DFT results

[r2SCAN+rVV10] bare (101̄0)-oriented AlN substrate, etch step SF6(g) → 3 F (each on 1 Al) + SF3 (on 1 N) (SF6 breaking its S-F bond), 0.93 nm² supercell (remark: charges from the smooth valence density): total Bader charge of the atoms that came from the gas (at the transition state) = -0.31 e, total Bader charge of the atoms that came from the gas (with the products adsorbed) = -2.12 e
[r2SCAN+rVV10] unpassivated hexagonal La₂O₃(0001), etch step *LaBr2 + HBr(g) → *LaBr2-Br + H (on 1 O), where Br is shared with La (HBr splitting its H-Br bond; once the site has reacted with 2 HBr), 1.20 nm² supercell (remark: charges from the smooth valence density): total Bader charge of the atoms that came from the gas (with the products adsorbed) = -0.09 e
[r2SCAN+rVV10] GaN(101̄0) surface passivated with one fluorine atom on every top-layer gallium and one hydrogen atom on every top-layer nitrogen, etch step *GaF + HF(g) → *GaF-F + H (on 1 N) (HF splitting its H-F bond), 0.99 nm² supercell (remark: the saddle covers only a later part of the step; charges from the smooth valence density): total Bader charge of the atoms that came from the gas (at the transition state) = -0.10 e
[r2SCAN+rVV10] bare siloxane-terminated α-quartz SiO₂(0001), reaction GaMe3 → GaMe2* + Me* (dissociative adsorption), 1.44 nm² surface cell (remark: another bond may react more easily; may be largely strain; charges from the smooth valence density): total Bader charge of the atoms that came from the gas (with the products adsorbed) = 0.15 e